First-principles data

HSE run on BaMo0.5W0.5O4 (I41/a), random substitutional alloy finished: calculated SOC-corrected band gap = 5.66 eV
r²SCAN run on Pd5AuSi (P4/mmm) finished: calculated SOC-corrected band gap = 0.00 eV
HSE run on (Ag0.125Cu0.875)2ZnSiS4 (Pc), random substitutional alloy finished: calculated SOC-corrected band gap = 3.01 eV, calculated band-gap bowing = 0.40 eV
HSE run on Sr0.75Ba0.25Bi2Ta2O9 (I4/mmm), random substitutional alloy (remark: The cell didn't keep the structure that is given, since the atoms of one kind of site moved 0.44 Å together, so its values are those of a distorted form) finished: calculated SOC-corrected band gap = 3.34 eV, calculated minimum direct energy gap = 4.20 eV
HSE run on Sr1.125Ca1.875SiO (Pnma), random substitutional alloy (remark: The cell didn't keep the structure that is given, since the atoms of one kind of site moved 0.30 Å together, so its values are those of a distorted form) finished: calculated SOC-corrected band gap = 0.58 eV
HSE run on Sc0.125Y0.875VO4 (I41/amd), random substitutional alloy finished: calculated SOC-corrected band gap = 4.44 eV, calculated band-gap bowing = 0.13 eV
HSE run on Pb0.756Sr0.244Se (Fm-3m), random substitutional alloy finished: calculated SOC-corrected band gap = 1.13 eV, calculated band-gap bowing = 3.19 eV
HSE run on GaN0.923P0.077 (F-43m), random substitutional alloy finished: calculated SOC-corrected band gap = 2.07 eV
HSE run on La0.25Sc0.75VO4 (I41/amd), random substitutional alloy finished: calculated SOC-corrected band gap = 4.17 eV, calculated band-gap bowing = 0.57 eV
HSE run on Ta0.5V1.5O5 (C2/c), random alloy finished: calculated SOC-corrected band gap = 2.88 eV, calculated minimum direct energy gap = 3.11 eV, calculated band-gap bowing = 1.60 eV
r2SCAN+rVV10 run on AuAsTe (P-1) finished: calculated SOC-corrected band gap = 0.00 eV
HSE run on Cu2CdSnTe1.5S2.5 (I-42m), random substitutional alloy finished: calculated SOC-corrected band gap = 0.78 eV, calculated band-gap bowing = 0.51 eV, band gap bowing with SOC = 0.32 eV
HSE run on (Al0.25Rh0.75)2O3 (R-3c), random substitutional alloy finished: calculated SOC-corrected band gap = 2.89 eV
HSE run on Bi2O1.875S1.125 (P21/c), random substitutional alloy (remark: The cell didn't keep the structure that is given, since its atoms moved up to 2.2 Å from their sites, so its values are those of a distorted form) finished: calculated SOC-corrected band gap = 2.06 eV
r²SCAN run on Bi4F15 (R-3c) finished: calculated SOC-corrected band gap = 0.00 eV
HSE run on (In0.104Al0.896)2O3 (R-3c), random substitutional alloy finished: calculated SOC-corrected band gap = 6.45 eV
HSE run on GeTeSe (Se fraction 0.067) (R3m), random substitutional alloy finished: calculated SOC-corrected band gap = 0.66 eV, calculated minimum direct energy gap = 0.95 eV, calculated band-gap bowing = -0.29 eV
HSE run on AlSbP (P fraction 0.109) (F-43m), random substitutional alloy finished: calculated SOC-corrected band gap = 1.52 eV, calculated minimum direct band gap over the sampled k-points = 2.96 eV, calculated band-gap bowing = 1.32 eV